Computed values

When the aqueous cleavage of the Al-O bond of [Al(OH)3-OSi(OH)3]⁻ (a cluster model of a silicate of Al) by water (model with 3 extra explicit waters, bond hydrolysis in pure water) is calculated with PBE0-D3(BJ)/SMD//B3LYP-D4 (remark: this method missed its lab check; includes the metal's uptake of water; the metal may hold too few waters; forms with a further bridge, which can be much lower, were left out), the ΔGTS relative to the free reactants for Al–O bond scission at 25 °C is 56.9 kJ/mol.
We ran ωB97M-V/SMD//B3LYP-D4 on the HF-mediated oxidation of the Ge-H linkage of cluster GeH2(GeH3)-H (Ge model) by H2O2 in H2O (one-step oxidation by 1 molar preassociated etchant with 3 added explicit waters) (remark: this method missed its lab check; probably too high, as this functional overestimates saddles with a long O-O bond) and found that its Gibbs energy of the transition state relative to the separated reactants (Ge-O forms, H-O forms, Ge-H breaks, O-O breaks and H transfer, 25 °C) is 152.0 kJ/mol.